Simulation summary

compound	system	functional	remark	core-level Ti 2p3/2 binding energy (from the Fermi level, calibrated to one measured line) [eV]
O/TiN(111) (1 ML in bulk-continuation N sites, 1/3 of the O present as OH)	surface Ti atom (bonded to 3 O, and to O and C of the adsorbate; 0.7 Å above the adsorbate-free surface's top heavy atom) beside intact adsorbed benzaldehyde, at a coverage of 1.08/nm²	PBEsol ΔSCF on r²SCAN+rVV10 geometries	its lab check passed, but had no case like this; an idealized termination; its calibration, in a metal, may not carry over; a bond of the surface opens	455.30
bare C54-TiSi2(001)	surface Ti atom (bonded to 7 Si, and to C of the adsorbate; 0.1 Å above the adsorbate-free surface's top heavy atom) beside intact adsorbed AlMe3, coverage 0.64 per nm²	RPBE ΔSCF on r²SCAN+rVV10 geometries	its lab check passed, but had no case like this; the thin slab distorts; the surface is metastable, as it has a lower form; its calibration, in a metal, may not carry over; a bond of the surface opens	454.06